Calculated properties

LAK on r2SCAN geometries gives an O atom (bonded to 3 Ga; 2.56 Å from the defect) at interstitial H (charge -1; as H on metal; nearest metals Zn at 1.7 Å, Ga at 1.7 Å, Ga at 3.1 Å, Ga at 3.4 Å and Zn at 3.5 Å) in amorphous In-Ga-Zn-O (In:Ga:Zn = 2:2:1) (remark: such values missed their lab check; a learned potential made the glass; usually not the lowest form at this charge) a quadrupole coupling C_Q of ¹⁷O of 6.11 MHz.
rev-vdW-DF2//r2SCAN+rVV10 gives MoO2Cl2 adsorbed on a full inhibitor layer of hexamethyldisilazane (bound by SiMe3(NHSiMe3) → SiC3H10N* + SiC3H9*; 1.3 per nm²) on clean molybdenum (110) surface (A = 1.54 nm² per cell) (remark: not checked against measurements; the adsorbed precursor is ionized, so this holds only at about one per cell) a molecular adsorption energy (negative if bound) of -0.52 eV.
optB88-vdW//rev-vdW-DF2 predicts that CH3CH(CH3)NC(CH3)(O)NCH(CH3)CH3* → CH3CH(CH3)NC(CH3)O* + CH3CH(CH3)N* on Cu(111) (remark: the same calculation in rev-vdW-DF2 missed its lab check) has an activation barrier from the adsorbed reactant of 0.22 eV.
DD-PBE0 on HSE06 geometries gives a P–C defect pair (PSi–CO) in α-quartz SiO2 (charge +1, spin 1, about C1 symmetry, nucleus: P with 3 O at 1.53 Å and 1 C at 1.71 Å, part of the defect, 1.71 Å from the atom with the most spin) a net spin on the atom (in its Voronoi cell) of 0.061 electrons.
ωB97M-V//PBE0-D3(BJ) predicts that the gas-phase reaction Sc(MeCp)3 + H2O → Sc(MeCp)2(OH) + MeCpH (remark: not checked against measurements; the reactants first form a complex; the barrier from the reactants' complex may be much higher) has an activation enthalpy at 298 K (one step, from separated reactants) of -16.7 kJ/mol, a Gibbs energy of activation at 298 K and 1 bar (one step, from separated reactants) of 27 kJ/mol, a Gibbs energy of activation at 500 K and 1 bar (one step, from separated reactants) of 58 kJ/mol and a Gibbs energy of activation at 700 K and 1 bar (one step, from separated reactants) of 89 kJ/mol.
ωB97X-D3(BJ) gives gaseous WCp2⁺ (quartet, cation of: bis(cyclopentadienyl)tungsten) a Hirshfeld charge on the W atom of 0.45 e, a Hirshfeld charge on each cyclopentadienyl ligand of 0.27 e, a Hirshfeld spin population on the W atom of 2.49 and a Hirshfeld spin population on each cyclopentadienyl ligand of 0.26.
r2SCAN+rVV10 gives pseudomorphic Ta on Zr(0001) (1 monolayer) (remark: the slab's magnetism may be an artefact) a work function of 4.55 eV, a shortest distance from the first layer to substrate Zr of 2.93 Å, a magnitude of the top layer's Hirshfeld spin moment per atom of 0.37 μB and a top layer's d-band centre relative to the Fermi level of 0.84 eV.
r2SCAN with HSE06 band edges predicts that a P interstitial defect (P(i)) in ZnO (remark: a lower state may be missing; the guest may have taken a host atom's site; a further charge may be stable) has a highest stable charge of 5 e.
RPBE//rev-vdW-DF2 gives CHCHCHCCH(ads) → CHCHCHC(ads) + CH(ads) on NiSi(010) (Ni–Si termination, axis order b < a < c) (remark: the surface itself rearranges) an activation barrier from the adsorbed reactant of 1.47 eV.
ωB97X-D3(BJ) predicts that gaseous NiHF (name: fluorohydridonickel) has a harmonic wavenumber (mode 1 of 3 in ascending order) of 336 cm-1, a harmonic wavenumber (mode 2 of 3 in ascending order) of 650 cm-1 and a harmonic wavenumber (mode 3 of 3 in ascending order) of 1938 cm-1.
HISS predicts that a C dangling bond (backed by three Si) near the interface of Al2O3 on 4H-SiC(0001) (1.0 Å into the 4H-SiC from interface 2, the C face, (000-1), of 4H-SiC against Al2O3, total charge 0, reaction: among the atoms of C• + H2, a step that breaks C-H and Al-H and forms C-H, Al-H and Al-H) (remark: one path at one site in one model; a more direct path may be much lower; the dangling bond's spin starts on another atom; an end point may not be fully relaxed; more than one step, with one saddle converged; the path dips below its start; the same calculation in HSE06 missed its lab check) has a forward barrier of 0.13 eV.
LAK on r2SCAN geometries predicts that an O atom (bonded to 2 In and 2 Zn at 2.03 to 2.21 Å) in amorphous In-Ga-Zn oxide (In:Ga:Zn = 1:1:2) (defect-free, quenched sample 1) (remark: such values missed their lab check; a learned potential made the glass) has a quadrupole coupling C_Q of ¹⁷O of 4.18 MHz.
r2SCAN-D4//ωB97X-D3(BJ) predicts that gaseous OsF5⁻ (quintet, anion of: osmium pentafluoride) has an electronic energy of the triplet relative to the quintet of 0.53 eV.
r2SCAN predicts that a Ga atom (bonded to 4 O; 3.28 Å from the defect) at an O vacancy holding one H (charge -1; as H on metal; the missing O was bonded to 1 In, 1 Ga and 2 Zn; nearest metals Zn at 1.9 Å, Zn at 2.1 Å, In at 2.7 Å, Ga at 2.7 Å and Zn at 3.1 Å) in a-InGaZnO4 (remark: such values missed their lab check; a learned potential made the glass; metals trap two of the electrons, and in HSE06 such forms are almost never as stable as charge +1) has a quadrupole coupling C_Q of ⁷¹Ga of 16.3 MHz and a field-gradient asymmetry η of 0.74.
PBE0-D3(BJ) gives gaseous GaI a Ga-I distance (centre to ligand) of 2.590 Å, an intrinsic atomic orbital charge on the central Ga of 0.23 e and a Bader charge on the central Ga of 0.55 e.
r2SCAN gives LiNbO3 (space group R3c) (LiNbO3-type structure, in shear on (0001) along [2-1-10], other stresses relaxed) (remark: this method missed its lab check) an ideal shear strength (first peak of the true stress) of 7.16 GPa and a ratio of the ideal strength to the shear modulus of 0.122.
r2SCAN gives orthorhombic Pca2_1 ZrO2 with La and Ge on 12.5% and 6.25% of the cation sites and compensating V_O on 3.12% of the O sites (stress-free, single Zr26La4Ge2O62 special quasirandom structure, collective polarization reversal through the Pbcm intermediate with oxygen crossing the cation planes) (remark: the same calculation in r2SCAN+rVV10 missed its lab check; the polar phase is strongly distorted; a more distorted form of the stress-free polar phase is lower; includes an atom's hop to another site; real films switch at far lower fields) an intrinsic coercive field from the path's steepest slope (forward) of 19.9 MV/cm and an intrinsic coercive field from the path's steepest slope (backward) of 29.0 MV/cm.
CCSD(T)//ωB97X-D3(BJ) predicts that the gas-phase bond fission of GeH2I2 yielding GeHI2 + H (remark: not checked against measurements) has a bond dissociation energy at 0 K of 3.27 eV.
r2SCAN+rVV10 predicts that In adatom on a free-standing 1T-HfS2 monolayer with a nearest-neighbour S divacancy across the layer, one vacancy in the top and one in the bottom face (at the relaxed adatom position) (remark: the spin state depends on the k-mesh) has a Hirshfeld moment of In of 0.07 μB and a net spin moment of 1 μB.
CCSD(T)//ωB97X-D3(BJ) predicts that the gas-phase DEA reaction WBr5 + e⁻ → WBr4 + Br⁻ (remark: not checked against measurements) has a thermochemical threshold energy at 0 K of -1.26 eV.
r2SCAN+rVV10 on r2SCAN geometries predicts that interstitial Tl in amorphous Si3N4 (net charge +2, Fermi energy at midgap, cell average over ground-state sites) (remark: not checked against measurements; a learned potential made the glass; charge or spin leaves the guest in some cells; the guest binds to a flaw of the glass in some cells; the glass settled further in some cells) has a solution energy (against bulk Tl) of 3.21 eV and a solution energy (against a free Tl atom) of 0.85 eV.
r2SCAN gives interstitial C next to interstitial H in diamond cubic Si (space group Fd-3m) (charge -1, C1 symmetry, local vibrational mode: the 3rd highest of 6, a bend or wag of H across its bond to C) an isotope shift of the harmonic wavenumber (¹³C in place of ¹²C at the defect's C) of -2.0 cm-1.
HSE06 (relaxed in HSE06) gives the O-site F dopant in amorphous InGaZnO (In/Ga/Zn = 10/1/1) (O position with first-shell In at 2.01, 2.12, 2.14 Å in the undefected host, EF at the CB minimum, (1/2)F2 and (1/2)O2 as energy references) (remark: a learned potential made the glass; not checked against measurements; one site in one model) a formation energy (charge +1) of -1.39 eV and a formation energy (charge -1) of 0.21 eV.
B2GP-PLYP-D3(BJ)//ωB97X-D3(BJ) predicts that the gas-phase dissociative electron attachment e⁻ + SiH(OEt)2 → SiH(OEt)⁻ + OEt (remark: not checked against measurements; a structure keeps a stray imaginary mode) has a thermochemical threshold energy at 0 K of 3.06 eV.